Computed values

* LaCo2Ru in R3m: DFT (r2SCAN) size of the Ru NMR quadrupolar coupling C$_Q$ 96.5 MHz, highest NQR transition frequency for Ru 28.9 MHz